Computed values

crystal  space group  system  method  remark  result
alpha-Sn  Fd-3m  +0.8% uniaxial strain along [001]  PET-OMAD-S (machine-learned potential)  -  energy relative to the unstrained structure 0.258 meV per atom; σ_uniaxial (tensile > 0) 0.301 GPa
Ag1 Cu1 Mg1  Imma  -1% strain applied along the [010] axis  EAM (force field)  -  volume 17.4 Å³/atom
rock-salt HfN  Fm-3m  -2.4% biaxial strain in the (001) plane  PET-OMat-S (machine-learned potential)  -  energy relative to the unstrained structure 26.85 meV per atom; mean in-plane stress σ∥ (positive = tensile) -16.49 GPa
PtPd  Fd-3m  -  DFT-LDA  doubtful  density of states N(E) averaged over approximately EF ± 0.4 eV 1.591 states/eV per atom
Ba1 K1 Nb1 O6 Ti1  F-43m  -  DFT-LDA  -  computed minimum direct energy gap 1.564 eV
CoNiCu  Imm2  +3.6% shear strain between [010] and [100]  SevenNet-l3i5 (machine-learned potential)  -  energy relative to the unstrained structure 6.102 meV per atom; shear stress σs 4.970 GPa
C2 Si2 Sn1 Ta1  P3m1  -  PET-OMat-S (machine-learned potential)  without LO-TO splitting  ω_max(Γ) 838 cm⁻¹
Mo1 Se2 Te2 V1  -  nanosheet  DFT (PBE)  doubtful  E_vac − EF 5.04 eV
barium hexaboride  Pm-3m  -  DFT (PBEsol)  without LO-TO splitting  ω_max(Γ) 1131 cm⁻¹
Ca1 O6 Pb2 Sr1  P4/mmm  -  DFT (PBEsol)  -  ρ 7.133 g/cm^3; mean distance to the closest neighbouring atom 2.274 Å; lattice constant a 5.945 Å; unit cell dimension c 4.203 Å; mean distance between the lead site and the 6 closest atoms 2.102 Å
Au3 Cs1 Se2  P-3m1  -  DFT (PBE)  -  arithmetic mean of the Voigt and Reuss shear moduli 2.81 GPa; Hill-averaged Young's modulus 7.43 GPa; C11 12.28 GPa; C12 5.98 GPa; C13 5.46 GPa
lithium phosphide  P6/mmm  -  HSE06@PBE  -  computed minimum direct energy gap 2.198 eV